Compound  Space group  Case  Theory  Remark  Result
Ca3MoO6  R-3  (11-20) facet  band alignment (HSE06, as a correction to r²SCAN+rVV10)  from the mean of two faces 0.7 eV apart; about 0.6 eV less on a face of like energy  HSE06 limiting barrier height for carriers from GaAs 0.89 eV; HSE06 hole injection barrier from GaAs at the lowest-energy surface 0.89 eV
PbSe  Cmcm  (010) facet  band alignment (HSE06, as a correction to r²SCAN+rVV10)  the crystal distorts in a learned potential  HSE06 limiting barrier height for carriers from GaAs -0.68 eV; HSE06 hole injection barrier from GaAs at the lowest-energy surface -0.68 eV; ΔE_c relative to GaAs (HSE06, most stable surface) 0.42 eV
DyAg3Te3  R-3  (10-11) facet  band alignment (HSE06, as a correction to r²SCAN+rVV10)  a learned potential puts a cut that couldn't be used 0.06 J/m² lower; 4f levels left out  HSE06 limiting barrier height for carriers from GaAs -0.07 eV; HSE06 hole injection barrier from GaAs at the lowest-energy surface -0.07 eV; ΔE_c relative to GaAs (HSE06, most stable surface) 0.36 eV